Relaxed structures from a DFT study of interstitial O near the interface of amorphous HfO2 on amorphous InGaZnO4

They can include metastable forms and reference structures, such as a clean host or a free molecule. Learned potentials proposed many of the starting structures, and made any amorphous part.

A periodic cell (Ga20Hf40In20O161Zn20, charge -2), relaxed in r2SCAN:
261
Lattice="11 0 0 0 11 0 0 0 26.3517" pbc="T T T"
O 7.957 1.121 0.048
O 6.062 8.46 0.136
In 1.714 9.366 0.275
O 5.202 0.127 0.477
O 4.346 5.778 0.46
Ga 0.817 4.367 0.724
O 3.432 8.323 0.706
O 10.351 5.638 0.863
Zn 5.221 2.064 1.026
In 9.639 2.108 0.979
O 0.182 8.005 1.156
O 7.719 9.84 1.5
Zn 6.958 7.515 1.607
O 7.192 5.469 1.666
In 4.839 9.611 1.841
In 9.719 9.539 1.934
O 0.754 10.329 1.924
Zn 7.293 0.653 2.023
In 1.915 1.061 1.982
O 0.71 2.829 1.976
O 1.814 5.402 1.969
O 3.668 2.165 2.242
Ga 8.995 5.564 2.236
O 6.679 2.485 2.286
In 3.64 6.61 2.281
O 8.756 7.498 2.35
Ga 0.658 6.806 2.507
O 9.244 3.719 2.631
O 9.235 0.937 2.798
O 5.355 7.781 2.817
Zn 2.923 3.808 2.857
Zn 6.231 4.231 2.891
O 3.241 10.486 2.932
O 1.989 7.872 3.143
O 5.919 10.921 3.28
O 4.526 4.83 3.404
O 10.445 5.971 3.646
Ga 1.653 9.657 3.661
Zn 4.29 0.975 3.825
Zn 8.194 2.466 3.82
In 0.05 3.857 3.831
O 10.29 9.322 3.999
O 1.252 0.638 4.179
O 1.937 4.043 4.516
O 7.65 5.97 4.526
In 9.077 7.618 4.571
In 10.193 0.374 4.74
In 5.739 7.133 4.79
Ga 6.773 10.365 4.809
O 3.631 6.637 4.875
O 6.841 3.225 4.993
O 7.226 8.636 5.007
O 10.139 2.615 5.231
O 8.128 0.511 5.432
O 3.755 2.106 5.378
In 3.685 4.554 5.538
O 2.05 9.369 5.485
O 5.413 0.027 5.847
Ga 7.289 4.765 5.883
Zn 5.56 2.053 6.025
Ga 2.924 7.837 6.032
In 2.067 0.753 6.171
O 5.631 5.491 6.294
O 9.871 7.535 6.507
O 4.704 8.298 6.623
O 0.056 10.834 6.608
Zn 0.398 8.805 6.808
Ga 10.639 3.03 6.991
Ga 7.988 0.885 7.275
O 0.072 4.773 7.3
O 1.785 7.274 7.314
Ga 4.847 10.021 7.264
O 8.353 4.801 7.374
O 1.111 2.069 7.629
O 3.307 4.394 7.578
Ga 9.745 6.058 7.566
O 6.556 2.041 7.67
Zn 5.529 6.857 7.713
O 3.194 10.726 7.688
O 9.284 2.134 7.906
Zn 1.751 5.486 8.034
O 8.744 10.533 8.234
O 7.209 7.159 8.617
O 6.05 10.364 8.555
In 10.662 0.401 8.703
O 0.665 9.336 8.76
In 7.727 3.402 8.986
Ga 4.223 4.455 9.247
O 4.468 6.375 9.223
In 7.648 9.074 9.163
Ga 2.433 10.005 9.239
Zn 5.41 1.215 9.253
Zn 2.065 2.295 9.347
O 10.299 6.578 9.292
O 3.95 2.646 9.688
O 1.579 0.445 9.907
O 6.088 4.458 9.885
O 3.58 8.761 9.927
Ga 10.949 8.219 10.023
O 2.397 5.262 10.114
O 6.948 1.884 10.328
O 9.133 3.918 10.416
In 6.327 6.509 10.502
Ga 3.099 7.011 10.494
O 4.321 0.223 10.569
O 10.004 0.982 10.613
O 9.32 8.888 10.563
Ga 9.671 5.619 10.749
O 6.455 8.716 10.945
O 1.078 2.759 11.003
O 1.393 7.8 11.097
Ga 4.823 9.577 11.117
In 8.162 0.572 11.34
O 8.186 6.338 11.56
Zn 0.75 0.613 11.666
Ga 1.753 4.304 11.678
O 4.527 6.679 11.82
In 4.026 1.761 11.922
O 0.039 5.188 11.907
Zn 6.68 3 12.014
In 10.058 3.055 12.158
O 3.543 3.831 12.2
In 8.614 8.332 12.492
O 0.32 9.924 12.586
O 8.256 2.137 12.839
O 5.831 1.325 12.882
Ga 4.486 5.207 12.889
O 4.301 9.377 12.86
Ga 1.042 8.288 12.968
O 8.103 10.348 12.95
O 6.191 4.476 13.185
O 2.64 0.968 13.257
O 10.852 1.5 13.291
O 10.392 7.431 13.353
O 2.022 6.694 13.48
O 1.264 3.892 13.617
Zn 7.829 5.664 13.609
Zn 5.596 8.261 13.62
O 7.242 7.501 13.776
Zn 10.059 10.713 13.785
O 9.446 4.534 13.942
Hf 0.223 5.656 14.095
Zn 3.26 10.304 14.181
Hf 7.197 1.087 14.493
Hf 1.425 2.073 14.475
O 4.274 5.569 14.708
O 1.851 8.857 14.765
O 5.596 2.366 15.296
Hf 2.976 7.146 15.291
O 8.836 10.957 15.273
O 4.724 8.231 15.401
Hf 5.677 4.328 15.468
O 0.641 0.331 15.566
O 7.371 5.246 15.649
O 8.324 2.424 15.668
O 6.021 10.882 15.76
O 2.849 2.574 15.906
O 0.057 2.804 15.921
O 1.679 5.642 15.861
O 10.219 6.015 15.884
Hf 9.171 4.264 16.135
O 3.3 10.734 16.082
Hf 9.893 1.156 16.456
Hf 4.484 1.264 16.61
Hf 1.287 9.775 16.712
Hf 5.839 9.111 16.829
O 7.498 8.066 16.941
O 10.783 8.28 17.128
O 2.389 7.872 17.172
O 5.391 4.444 17.411
Hf 0.575 6.425 17.415
Hf 1.727 3.365 17.485
O 10.871 4.364 17.651
O 10.392 10.631 17.777
O 8.298 4.662 17.945
O 5.094 7.499 17.996
O 5.853 1.558 18.101
Hf 9.03 8.794 18.13
O 9.303 2.005 18.24
Hf 6.737 6.163 18.179
O 3.461 2.333 18.317
O 2.191 10.318 18.385
O 5.035 10.04 18.53
O 2.094 5.157 18.574
O 7.887 10.413 18.552
O 1.01 2.04 18.731
Hf 3.512 8.563 19.03
Hf 5.209 3.294 19.185
O 8.123 7.238 19.223
Hf 9.784 3.796 19.259
O 10.587 6.19 19.311
Hf 9.669 0.464 19.597
Hf 2.539 0.897 19.718
O 1.665 7.822 19.736
Hf 6.301 0.323 19.762
O 5.834 5.377 19.76
O 9.976 9.019 19.964
O 6.833 2.591 20.21
O 4.552 1.332 20.424
Hf 1.365 5.797 20.366
O 8.615 4.822 20.512
O 0.494 0.222 20.629
O 2.982 9.989 20.645
O 9.688 2.235 20.707
O 4.251 7.67 20.688
O 4.148 3.887 20.818
O 0.371 4.094 20.756
O 8.114 0.208 20.908
Hf 9.257 6.711 20.904
Hf 0.778 9.176 21.05
O 2.251 2.048 21.429
O 5.987 9.966 21.46
Hf 4.66 5.786 21.604
Hf 7.549 3.626 21.769
O 0.14 7.066 21.765
Hf 0.343 2.289 21.873
O 7.925 7.856 21.881
O 2.537 5.973 21.985
Hf 4.12 2.384 22.345
O 6.487 5.258 22.32
Hf 4.177 9.275 22.273
Hf 7.902 9.812 22.376
O 2.073 8.736 22.621
O 10.087 9.573 22.576
O 8.918 5.617 22.848
O 4.045 0.277 22.869
O 6.177 2.49 22.911
O 5.072 7.434 23.109
O 8.8 2.866 23.193
O 4.133 4.331 23.242
Hf 1.528 7.002 23.444
O 0.595 0.854 23.465
O 0.432 3.432 23.541
Hf 7.23 6.77 23.583
O 8.527 0.151 23.997
O 7.22 8.825 24.105
O 3.247 2.153 24.328
Hf 9.698 4.445 24.317
Hf 10.41 10.43 24.374
Hf 7.382 2.007 24.537
O 3.965 9.318 24.534
O 6.137 0.368 24.594
O 0.088 6.052 24.584
O 2.939 6.393 24.714
Hf 4.138 0.288 24.902
O 5.877 5.909 24.921
O 0.635 8.661 24.908
Hf 1.198 2.085 25.015
Hf 3.962 4.401 25.205
O 8.486 6.464 25.235
O 8.149 3.718 25.447
Hf 4.563 7.468 25.355
O 5.508 3.144 25.79
Hf 7.294 10.058 25.786
O 10.682 3.342 25.933
Hf 10.16 7.311 25.857
O 9.306 9.271 25.857
O 10.83 0.788 25.951
O 2.212 3.735 26.021
O 2.402 0.415 26.163
Zn 6.775 4.81 26.261

A periodic cell (Ga20Hf40In20O161Zn20, charge -1, net moment 1 μB), relaxed in r2SCAN:
261
Lattice="11 0 0 0 11 0 0 0 26.3517" pbc="T T T"
O 7.889 1.064 0.058
O 6.057 8.41 0.115
In 1.729 9.328 0.24
O 4.369 5.726 0.45
O 5.196 0.095 0.466
Ga 0.863 4.352 0.727
O 3.438 8.276 0.685
In 9.552 2.161 0.91
O 10.375 5.61 0.892
Zn 5.242 2.036 1.004
O 0.212 7.976 1.127
O 7.641 9.791 1.535
Zn 6.988 7.509 1.601
O 7.192 5.435 1.695
In 4.849 9.573 1.82
In 1.888 1.053 1.914
In 9.705 9.573 1.871
O 0.75 10.31 1.854
O 0.751 2.853 1.993
O 1.845 5.382 1.989
Zn 7.278 0.613 2.056
O 3.664 2.155 2.195
In 3.649 6.604 2.244
O 6.647 2.435 2.346
Ga 9.001 5.524 2.25
O 8.794 7.469 2.314
Ga 0.658 6.784 2.48
O 9.273 0.864 2.655
O 9.233 3.673 2.665
O 5.374 7.759 2.796
O 3.212 10.454 2.83
Zn 2.949 3.78 2.881
Zn 6.218 4.213 2.918
O 1.986 7.845 3.141
O 4.519 4.855 3.449
O 5.853 10.877 3.372
O 10.469 5.942 3.649
Ga 1.627 9.636 3.592
Zn 4.231 0.942 3.724
In 0.104 3.852 3.82
Zn 8.159 2.442 3.86
O 10.347 9.306 3.932
O 1.251 0.629 4.109
O 7.681 5.993 4.535
In 9.141 7.614 4.532
In 10.219 0.389 4.614
O 2.003 4.002 4.571
In 5.803 7.196 4.772
Ga 6.859 10.393 4.807
O 3.675 6.779 4.899
O 6.782 3.273 5.027
O 7.312 8.668 4.968
O 8.188 0.684 5.222
O 10.223 2.624 5.225
O 3.743 1.766 5.391
O 2.106 9.444 5.44
In 3.675 4.767 5.545
Ga 7.286 4.809 5.898
In 2.043 0.644 6.128
Zn 5.453 2.148 6.064
Ga 2.995 7.97 6.077
O 5.955 0.099 6.256
O 5.647 5.59 6.3
O 9.93 7.526 6.481
O 0.008 10.741 6.5
O 4.771 8.426 6.638
Zn 0.422 8.793 6.798
Ga 10.634 3.043 6.99
Ga 7.765 0.951 7.094
O 0.096 4.769 7.381
O 8.371 4.85 7.379
O 1.832 7.386 7.352
Ga 4.899 10.099 7.399
O 3.303 4.432 7.56
Ga 9.772 6.086 7.578
O 1.018 1.926 7.672
O 6.475 2.203 7.714
Zn 5.548 6.939 7.725
O 3.19 10.732 7.722
O 9.19 2.141 7.783
O 8.516 10.549 8.022
Zn 1.765 5.567 8.077
In 10.433 0.382 8.448
O 7.225 7.193 8.632
O 0.666 9.545 8.839
O 5.859 10.323 8.9
In 7.778 3.458 8.986
Ga 4.221 4.48 9.238
O 4.475 6.416 9.214
In 7.599 9.118 9.194
Zn 1.996 2.257 9.314
O 10.313 6.687 9.292
Ga 2.435 10.047 9.299
Zn 5.514 1.316 9.356
O 3.925 2.642 9.648
O 6.073 4.459 9.91
O 3.643 8.852 9.985
O 2.393 5.336 10.084
Ga 10.936 8.341 10.061
O 7.125 1.951 10.335
O 2.206 0.491 10.365
O 10.141 0.865 10.414
O 9.216 3.948 10.418
In 6.339 6.504 10.517
Ga 3.137 7.08 10.507
O 9.285 8.996 10.555
Ga 9.693 5.678 10.73
O 5.021 0.43 11.046
O 1.118 2.786 10.985
O 6.512 8.643 11.03
O 1.407 7.878 11.076
Ga 4.934 9.631 11.135
In 8.346 0.619 11.321
Zn 0.71 0.595 11.618
Ga 1.711 4.378 11.633
O 8.21 6.362 11.566
In 3.631 1.77 11.742
O 4.526 6.681 11.825
O 0.046 5.267 11.908
Zn 6.598 2.997 11.976
O 3.463 3.872 12.18
In 10.009 3.197 12.31
In 8.559 8.392 12.491
O 0.238 9.912 12.547
O 4.271 9.345 12.842
O 8.184 2.147 12.852
Ga 4.457 5.2 12.879
O 8.01 10.436 12.938
O 5.562 1.542 13.009
Ga 1.028 8.308 12.966
O 10.805 1.505 13.21
O 6.173 4.497 13.164
O 2.591 0.956 13.329
O 10.364 7.467 13.361
O 2.003 6.699 13.461
O 1.155 3.887 13.611
Zn 7.8 5.699 13.615
Zn 5.561 8.225 13.599
O 7.238 7.532 13.806
O 9.418 4.559 13.943
Zn 10.138 10.703 13.871
Hf 0.211 5.705 14.113
Zn 3.294 10.305 14.174
Hf 7.258 1.044 14.511
Hf 1.376 2.079 14.476
O 4.252 5.566 14.7
O 1.834 8.864 14.745
O 5.615 2.354 15.244
Hf 2.965 7.155 15.275
O 8.837 10.917 15.288
Hf 5.661 4.323 15.445
O 4.708 8.23 15.394
O 0.586 0.299 15.524
O 7.36 5.227 15.648
O 8.327 2.384 15.681
O 6.017 10.869 15.738
O 1.648 5.664 15.837
O 2.818 2.586 15.882
O 0.017 2.772 15.933
O 10.189 6.007 15.898
O 3.285 10.738 16.078
Hf 9.163 4.255 16.157
Hf 9.877 1.138 16.499
Hf 4.475 1.267 16.573
Hf 1.279 9.76 16.707
Hf 5.835 9.094 16.821
O 7.492 8.054 16.941
O 10.777 8.268 17.127
O 2.379 7.87 17.155
O 5.378 4.401 17.388
Hf 0.569 6.417 17.425
Hf 1.721 3.35 17.492
O 10.864 4.349 17.647
O 10.401 10.616 17.794
O 8.291 4.639 17.95
O 5.085 7.467 17.975
O 5.83 1.522 18.072
Hf 9.023 8.773 18.137
Hf 6.727 6.144 18.174
O 9.294 1.992 18.269
O 3.448 2.311 18.294
O 2.189 10.295 18.373
O 5.04 9.997 18.533
O 7.893 10.404 18.548
O 2.088 5.149 18.561
O 1 2.015 18.722
Hf 3.508 8.534 19.022
Hf 5.199 3.263 19.166
O 8.113 7.211 19.219
Hf 9.788 3.788 19.277
O 10.575 6.158 19.315
Hf 9.655 0.444 19.619
Hf 2.533 0.868 19.705
O 5.828 5.343 19.745
O 1.651 7.796 19.717
Hf 6.288 0.294 19.757
O 9.966 8.987 19.97
O 6.819 2.545 20.187
O 4.537 1.3 20.403
Hf 1.364 5.78 20.367
O 8.611 4.798 20.531
O 0.486 0.2 20.626
O 2.969 9.955 20.634
O 9.664 2.224 20.741
O 0.383 4.064 20.739
O 4.242 7.636 20.679
O 4.142 3.859 20.802
O 8.098 0.185 20.912
Hf 9.249 6.696 20.913
Hf 0.772 9.15 21.05
O 2.248 2.023 21.41
O 5.973 9.943 21.456
Hf 4.661 5.752 21.598
Hf 7.53 3.574 21.753
O 0.14 7.043 21.761
Hf 0.348 2.264 21.866
O 7.904 7.838 21.872
O 2.533 5.947 21.985
Hf 4.111 2.355 22.328
O 6.496 5.223 22.306
Hf 4.167 9.24 22.262
Hf 7.89 9.793 22.386
O 2.066 8.704 22.616
O 10.068 9.562 22.574
O 4.016 0.241 22.852
O 6.153 2.445 22.892
O 8.936 5.631 22.867
O 5.079 7.402 23.104
O 4.137 4.307 23.223
O 8.722 2.893 23.252
Hf 1.52 6.973 23.449
O 0.591 0.831 23.453
O 0.398 3.412 23.528
Hf 7.239 6.739 23.573
O 8.509 0.131 24.008
O 7.246 8.783 24.116
O 3.254 2.136 24.309
Hf 9.684 4.429 24.348
Hf 10.392 10.427 24.374
O 3.953 9.28 24.525
O 6.118 0.321 24.568
Hf 7.315 2 24.572
O 0.083 6.032 24.603
O 2.94 6.353 24.709
Hf 4.12 0.256 24.875
O 5.883 5.853 24.9
O 0.605 8.64 24.893
Hf 1.192 2.074 25.001
Hf 3.99 4.359 25.188
O 8.479 6.377 25.267
Hf 4.567 7.426 25.332
O 8.22 3.625 25.596
O 5.558 3.08 25.742
Hf 7.265 10.033 25.79
O 10.794 0.812 25.926
O 10.73 3.349 25.933
Hf 10.149 7.286 25.875
O 9.295 9.263 25.905
O 2.246 3.702 26.016
O 2.379 0.395 26.119
Zn 6.835 4.83 26.255

A periodic cell (Ga20Hf40In20O161Zn20), relaxed in r2SCAN:
261
Lattice="11 0 0 0 11 0 0 0 26.3517" pbc="T T T"
O 7.872 1.041 0.056
O 6.065 8.395 0.095
In 1.736 9.312 0.227
O 4.398 5.709 0.435
O 5.192 0.082 0.458
Ga 0.89 4.354 0.709
O 3.448 8.264 0.67
In 9.52 2.179 0.878
O 10.394 5.609 0.895
Zn 5.253 2.023 0.985
O 0.219 7.972 1.114
O 7.63 9.777 1.532
Zn 6.995 7.505 1.582
O 7.193 5.429 1.692
In 4.849 9.567 1.815
In 9.703 9.572 1.847
O 0.75 10.302 1.834
In 1.887 1.05 1.893
O 0.79 2.867 1.987
O 1.861 5.385 1.974
Zn 7.277 0.596 2.071
O 3.671 2.156 2.173
Ga 9.006 5.52 2.235
In 3.655 6.605 2.208
O 8.798 7.464 2.302
O 6.635 2.419 2.353
Ga 0.659 6.776 2.465
O 9.264 0.86 2.633
O 9.235 3.667 2.63
O 5.381 7.753 2.774
O 3.204 10.455 2.813
Zn 2.94 3.77 2.869
Zn 6.202 4.207 2.89
O 1.986 7.836 3.133
O 4.511 4.868 3.441
O 5.848 10.857 3.394
O 10.47 5.938 3.641
Ga 1.614 9.628 3.555
Zn 4.241 0.946 3.688
In 0.108 3.852 3.784
Zn 8.157 2.464 3.851
O 10.344 9.3 3.914
O 1.212 0.642 4.072
O 7.686 5.998 4.528
In 9.141 7.613 4.513
In 10.181 0.383 4.578
O 1.998 4.016 4.569
In 5.822 7.203 4.744
Ga 6.833 10.392 4.846
O 3.71 6.839 4.902
O 6.769 3.295 5.014
O 7.311 8.67 4.99
O 8.157 0.696 5.224
O 10.164 2.646 5.169
O 3.741 1.75 5.358
O 2.094 9.473 5.407
In 3.676 4.818 5.5
Ga 7.271 4.824 5.888
Zn 5.42 2.186 6.042
In 2.023 0.643 6.05
Ga 3.013 8.029 6.067
O 5.956 0.099 6.327
O 5.653 5.632 6.312
O 9.908 7.525 6.478
O 10.951 10.725 6.468
O 4.75 8.486 6.713
Zn 0.396 8.794 6.745
Ga 10.606 3.058 6.916
Ga 7.702 0.99 7.084
O 1.821 7.432 7.311
O 0.059 4.771 7.385
O 8.332 4.904 7.397
O 0.985 1.928 7.533
O 3.302 4.487 7.512
Ga 4.851 10.158 7.47
Ga 9.757 6.106 7.59
O 9.172 2.17 7.748
O 6.434 2.278 7.685
Zn 5.564 6.985 7.727
O 3.126 10.777 7.698
Zn 1.743 5.611 7.977
O 8.41 10.584 8.043
In 10.368 0.362 8.389
O 7.16 7.276 8.74
O 0.594 9.512 8.807
In 7.801 3.474 8.924
Zn 2.007 2.25 9.09
O 5.696 10.437 9.061
Ga 4.224 4.548 9.172
O 4.487 6.445 9.239
Ga 2.348 10.041 9.236
O 10.229 6.664 9.341
In 7.517 9.205 9.281
Zn 5.442 1.416 9.41
O 3.888 2.728 9.554
O 6.079 4.463 9.951
O 2.284 5.486 9.952
O 3.606 8.942 9.977
Ga 10.886 8.327 10.053
O 7.174 1.897 10.199
O 2.12 0.497 10.277
O 10.106 0.888 10.339
Ga 3.12 7.175 10.474
O 8.967 3.984 10.625
In 6.263 6.582 10.611
O 9.27 9.058 10.563
O 1.216 2.77 10.801
Ga 9.53 5.721 10.801
O 1.366 7.907 11.097
O 6.43 8.814 11.114
Ga 4.879 9.917 11.08
In 8.368 0.693 11.346
O 4.966 0.771 11.299
Ga 1.487 4.471 11.334
Zn 0.605 0.643 11.565
In 3.278 1.945 11.568
Zn 6.533 3.161 11.595
O 8.127 6.53 11.623
O 4.443 6.766 11.847
O 10.921 5.255 11.937
O 3.115 4.03 12.137
In 8.598 8.488 12.498
In 9.669 3.327 12.601
O 0.232 9.963 12.569
O 4.212 9.491 12.776
O 7.79 2.174 12.851
O 5.478 4.19 12.884
Ga 3.829 5.45 12.978
Ga 1.044 8.345 12.961
O 8.087 10.539 12.993
O 10.624 1.578 13.16
O 2.499 1.054 13.273
O 2.127 6.606 13.44
O 10.409 7.49 13.402
Zn 5.538 8.386 13.494
O 6.712 4.593 13.595
O 0.924 3.885 13.741
O 7.263 7.859 13.927
Zn 10.148 10.729 13.923
O 9.321 4.721 14.117
Zn 3.217 10.394 14.109
Hf 0.228 5.731 14.202
Zn 7.906 6.139 14.204
Hf 1.295 2.104 14.498
Hf 7.325 1.005 14.617
O 1.839 8.827 14.7
O 4.244 5.589 14.782
O 5.568 2.257 15.08
Hf 3.015 7.218 15.344
O 4.731 8.276 15.328
Hf 5.644 4.258 15.359
O 8.834 10.875 15.393
O 0.545 0.287 15.485
O 8.332 2.387 15.713
O 6.008 10.842 15.714
O 2.768 2.61 15.851
O 1.632 5.737 15.851
O 10.967 2.738 16.008
O 7.288 5.33 15.957
O 10.169 6.026 15.996
O 3.235 10.779 16.012
Hf 9.193 4.242 16.295
Hf 4.471 1.269 16.527
Hf 9.88 1.109 16.583
Hf 1.289 9.783 16.722
Hf 5.887 9.05 16.794
O 7.551 8.037 16.912
O 10.819 8.273 17.143
O 2.417 7.914 17.168
O 5.356 4.232 17.325
Hf 1.747 3.34 17.524
Hf 0.601 6.431 17.494
O 10.897 4.345 17.683
O 10.489 10.609 17.827
O 5.113 7.402 17.886
O 5.828 1.453 18.026
O 8.337 4.535 18.067
Hf 6.769 6.065 18.084
Hf 9.044 8.73 18.148
O 9.31 1.953 18.33
O 3.447 2.259 18.265
O 2.242 10.303 18.351
O 5.094 9.921 18.514
O 7.946 10.379 18.532
O 2.124 5.143 18.569
O 1.006 2.03 18.768
Hf 3.56 8.502 19.014
Hf 5.217 3.212 19.135
O 8.146 7.142 19.177
Hf 9.863 3.735 19.348
O 10.604 6.126 19.35
Hf 6.311 0.257 19.74
Hf 9.691 0.389 19.665
Hf 2.56 0.841 19.708
O 5.86 5.251 19.674
O 1.668 7.766 19.682
O 9.982 8.965 19.978
O 6.838 2.47 20.153
O 4.554 1.26 20.377
Hf 1.402 5.758 20.397
O 0.535 0.152 20.633
O 8.689 4.741 20.605
O 4.28 7.577 20.642
O 3.007 9.907 20.61
O 9.708 2.167 20.79
O 4.16 3.822 20.783
O 0.446 4.034 20.772
O 8.108 0.155 20.908
Hf 9.263 6.67 20.927
Hf 0.807 9.108 21.045
O 2.281 1.986 21.413
O 5.985 9.918 21.438
Hf 4.695 5.705 21.567
Hf 7.513 3.515 21.722
O 0.174 7.026 21.76
O 7.896 7.824 21.84
Hf 0.395 2.225 21.893
O 2.571 5.939 21.999
Hf 4.129 2.327 22.323
O 6.533 5.199 22.273
Hf 4.193 9.213 22.255
Hf 7.902 9.769 22.386
O 2.092 8.683 22.607
O 10.072 9.548 22.573
O 4.029 0.21 22.839
O 6.159 2.397 22.874
O 8.981 5.693 22.897
O 5.102 7.382 23.087
O 4.169 4.281 23.206
O 8.694 2.922 23.259
O 0.622 0.805 23.464
O 0.401 3.389 23.535
Hf 1.539 6.961 23.463
Hf 7.257 6.725 23.561
O 8.518 0.125 24.003
O 7.276 8.758 24.113
O 3.27 2.115 24.297
Hf 9.696 4.418 24.351
Hf 10.396 10.418 24.373
O 3.964 9.254 24.513
O 6.122 0.295 24.558
Hf 7.308 1.987 24.579
O 0.105 6.015 24.615
O 2.961 6.327 24.706
Hf 4.125 0.232 24.863
O 5.899 5.823 24.875
O 0.614 8.625 24.88
Hf 1.206 2.061 25.014
Hf 4.019 4.341 25.172
O 8.479 6.338 25.295
Hf 4.588 7.407 25.315
O 8.259 3.584 25.636
O 5.587 3.054 25.715
Hf 7.269 10.021 25.786
O 10.785 0.817 25.923
O 10.757 3.353 25.932
Hf 10.154 7.271 25.87
O 9.304 9.255 25.907
O 2.275 3.687 26.008
O 2.378 0.381 26.105
Zn 6.883 4.842 26.236
